With r2SCAN+rVV10, we obtain for rock-salt CsCl (space group Fm-3m) a density of 3.37 g/cm3, an E_compound − E_competing phases of 39 meV atom⁻¹ and a cohesive energy (E_coh) of 3.35 eV/atom. Experimentally, CsCl (Fm-3m) has a density of 3.23 g/cm³ (halite type, high-temperature phase). Experimentally, CsCl (Pm-3m) has a cohesive energy of 648 kJ/mol (heats of formation).

Calculations on Br2Cd (space group P-3m1, trigonal) with G₀W₀@r2SCAN yield a theoretical E_g (G0W0) of 4.87 eV. As measured, Br2Cd (R-3m) has a band gap of 4.47 eV.

With r2SCAN+rVV10, we obtain for PdTh(001) surface (space group Pnma, orthorhombic) a surface energy per unit area of 1.46 J/m^2.

Calculations on H|Ge1Si2|H at −1% strain with 20×10¹² holes per cm² with LDA (rigid bands) yield a Stark-effect gap shift ΔE_g of 75 meV and a capacitance-equivalent thickness (CET) of 1.71 nm.

Calculations on Ca3H2La8N9(010) surface (space group C2/m, monoclinic) with r2SCAN+rVV10 yield a surface energy per unit area of 0.81 J/m^2.

With GGA-PBE, we obtain for Ba2CsSn6 (space group P-3m1, trigonal) a density of 5.33 g/cm3, an E_compound − E_competing phases of 14 meV atom⁻¹, a cohesive energy (E_coh) of 3.08 eV/atom and an electronic DOS g(E_F) of 0.43 per eV per atom.

With r²SCAN, we obtain for CaHfPd2(001) surface (space group P4/mmm, tetragonal) an electron work function of 2.11 eV.

With r²SCAN, we obtain for AcGdLa2O6 (space group P21, monoclinic) (remark: the magnetic order is undecided) a total magnetic moment per atom of 0.70 μB/atom.